Computed values

We ran r2SCAN on Sc3OsC4 in No. 71 and found that its compression modulus is 203 GPa.
We ran r2SCAN shifted to the HSE06 gap on FeSeS in No. 14 and found that its n(589 nm) at 52° from c is 3.98, its nb(589 nm) is 4.24 and its n(589 nm) at 36° from the a axis is 4.55.
We ran r2SCAN on EuMn2P2 in P-3m1 and found that its maximum spin moment within an atomic sphere is 6.69 Bohr magnetons.
When Y3Ni2Ge2 in Immm is calculated with r2SCAN, the density of states at the Fermi energy is 0.68 per eV per atom.
We ran HSE06 on Na2MgRhF8 in No. 65 and found that its maximum magnitude of the atomic-sphere moment μ(Rh) is 0.61 Bohr magnetons.
We ran r2SCAN on Mg13In3 in No. 38 and found that its In 5s orbital occupancy per atom is 1.6, its occupied In 5s band center relative to the Fermi level is -5.42 eV, its In 5p orbital occupancy per atom is 3.2 and its occupied In 5p band center relative to the Fermi level is -2.95 eV.
When Fe3Pd2Pt2 in No. 12 is calculated with r2SCAN, the theoretical band gap is 0.00 eV.
When Ba3Zn2Sn3 in No. 63 is calculated with r2SCAN, the D(EF) with spin-orbit interaction is 0.03 per eV per atom.
When Ti5SnN in No. 71 is calculated with r2SCAN, the 44 component of the elastic stiffness tensor in Voigt notation is 62.6 GPa, the 55 component of the elastic stiffness tensor in Voigt notation is 109 GPa and the 66 component of the elastic stiffness tensor in Voigt notation is 60.7 GPa.
We ran r2SCAN on CoGe2 in Fm-3m and found that its lightness (L*) is 76, its a* coordinate in CIELAB color space is -9, its b* is 1 and its chroma C* is 9.
When MgMn3Rh4 in No. 47 is calculated with r2SCAN (remark: metallic, and in good metals electrons carry most of the heat), the B/G is 1.97, the longitudinal speed of sound is 5.56 km s⁻¹, the transverse elastic wave velocity vt is 3.06 km s⁻¹, the average sound velocity is 3.41 km s⁻¹, the Debye temp. is 420 K and the minimal lattice thermal conductivity (k_min) is 1.1 W/m·K.
When Sc3Rh2In3 in No. 189 is calculated with r2SCAN, the ħω_p (intraband, unscreened) is 4.31 eV, the smallest principal Drude plasma energy ħω_p is 3.73 eV, the first (lowest) plasmon energy is 12.50 eV, the plasmonic quality factor −ε1/ε2 at 633 nm is 0.28, the solar energy absorption of an opaque layer is 37 % and the VLT (10 nm film) is 29 %.